DFT results

Compound  Case  Functional  Remark  Arrhenius activation energy Ea with the adsorbed state as initial state, T = 250 °C [eV]  Decadic logarithm of the rate coefficient in s⁻¹ for reaction out of the adsorbed state at 250 °C  log10(k_rev/s⁻¹) at 250 °C  lg of the reactive collision probability at the surface at 250 °C
amorphous SiO2 with 4.1 OH per nm²  reaction O-H* + AlEt3 → O-AlEt2* + C2H6 (AlEt3 = triethylaluminium) at a full inhibitor layer of (dimethylamino)trimethylsilane (bound by SiMe3(NMe2) + H* → SiC3H9* + C2H7N; 2.8 per nm²), 1.45 nm² cell, gas at 10 Pa  transition-state theory on ωB97M-V//r2SCAN+rVV10  not checked against measurements; one patch of a glass that a learned potential made; the slab has a lower form; with estimated vibrations  1.60  -5.5  -19.4  -16.4